{"formula": "4-atom W cluster on bare β-Si3N4(0001)", "case": "without surface reaction", "xc": "HSE06+D3(BJ)//r2SCAN+rVV10", "remark": "the same calculation in r2SCAN+rVV10 missed its lab check; the surface is metastable, as it has a lower form; the flat form isn't level", "energy of the heaped or upright form less the flat-lying form [eV]": -0.60}
{"formula": "a 3-atom Ru cluster on a free monolayer of MoS2, with one top S in 16 missing", "case": "unreacted with the surface", "xc": "r2SCAN+rVV10", "remark": "this method missed its lab check", "energy of the heaped or upright form less the flat-lying form [eV]": 1.24}
{"formula": "3-atom In cluster on Si(100)-(2×1):H with one H on each dimer atom", "case": "without surface reaction", "xc": "r2SCAN+rVV10", "remark": "this method missed its lab check; rests on an intact structure that is metastable against reacting with the surface; the flat form isn't level", "energy of the heaped or upright form less the flat-lying form [eV]": 0.62}
{"formula": "TiN(100)-supported Mo_6 cluster (bare support)", "case": "without surface reaction", "xc": "r2SCAN+rVV10", "remark": "this method missed its lab check", "energy of the heaped or upright form less the flat-lying form [eV]": 0.50}
{"formula": "adsorbed Mo cluster of size n = 5 on Ti(0001)", "case": "without surface reaction", "xc": "GGA-PBEsol", "remark": "the same calculation in r2SCAN+rVV10 missed its lab check; the program warned about an electronic state; the slab's magnetism may be an artefact", "energy of the heaped or upright form less the flat-lying form [eV]": 0.73}
{"formula": "adsorbed Au cluster of size n = 5 on Pt(111)", "case": "without surface reaction", "xc": "GGA-PBEsol", "remark": "the same calculation in r2SCAN+rVV10 missed its lab check; a larger cell may hold a lower, longer shape", "energy of the heaped or upright form less the flat-lying form [eV]": 0.44}
{"formula": "GaAs(110)-supported Al_4 cluster (bare support)", "case": "without surface reaction", "xc": "r2SCAN+rVV10", "remark": "this method missed its lab check; may include a change of the surface itself; the flat form isn't level", "energy of the heaped or upright form less the flat-lying form [eV]": 0.30}
{"formula": "6-atom Ag cluster on hydroxylated α-Al2O3(0001), with 15.3 bridging OH per nm²", "case": "without surface reaction", "xc": "GGA-PBEsol", "remark": "the same calculation in r2SCAN+rVV10 missed its lab check; the flat form isn't level", "energy of the heaped or upright form less the flat-lying form [eV]": 0.04}